Computed values

r2SCAN+rVV10 gives La2GeAt2 (space group P-3m1) an electron DOS mass mde of 1.3 mₑ, a conduction-band effective DOS at 300 K of 3.6e+19 cm^-3, an energy distance from the lowest conduction band to the next of 1.63 eV, an effective mass of holes of 1.2 mₑ, a hole density-of-states effective mass of 4.9 mₑ and an effective density of states in the valence band at 300 K of 2.7e+20 cm^-3.
DFT (r2SCAN) gives NaEr(SO4)2 (space group P2_1/m) an elastic stiffness constant C11 of 96.9 GPa, an elastic stiffness constant C12 of 22.8 GPa, an elastic stiffness constant C13 of 16.7 GPa, an elastic stiffness constant C22 of 161 GPa, an elastic stiffness constant C23 of 28.2 GPa and an elastic stiffness constant C33 of 49.2 GPa.
DFT (r2SCAN) gives CsRbHgF6 (space group P3m1) a first-neighbor distance r(Hg–F) of 2.08 Å, a first-neighbor distance r(Cs–F) of 3.01 Å and a first-neighbor distance r(Rb–F) of 3.04 Å.
DFT (r2SCAN) predicts that YIr2Ga2 (space group I4/mmm) has a ΔHf of -0.8 eV per atom.
DFT (r2SCAN) predicts that Y8Te (space group P-62m) has a logarithmic volume derivative of the magnetic moment of 1.44 and a bulk modulus −V(∂P/∂V) of 44.6 GPa.
DFT (r2SCAN) predicts that La4Ni3Cu (space group Pmm2) has a La 5d partial density of states at the Fermi level per eV per La atom of 1.08, a La 4f partial density of states at the Fermi level per eV per La atom of 0.10, a Ni 3d partial density of states at the Fermi level per eV per Ni atom of 0.33 and a Cu 3d partial density of states at the Fermi level per eV per Cu atom of 0.099.
DFT (r2SCAN) predicts that BaRu2C2 (space group Fddd) has an average QTAIM atomic volume of Ba of 21.7 Å3, an average QTAIM atomic volume of Ru of 15.0 Å3 and an average QTAIM atomic volume of C of 11.1 Å3.
DFT (r2SCAN) predicts that BaAl2Sb2O7 (space group R32) has a mean net atomic charge of Ba from Bader analysis of 1.71 e, a mean net atomic charge of Al from Bader analysis of 2.56 e, a mean net atomic charge of Sb from Bader analysis of 1.87 e and a mean net atomic charge of O from Bader analysis of -1.51 e.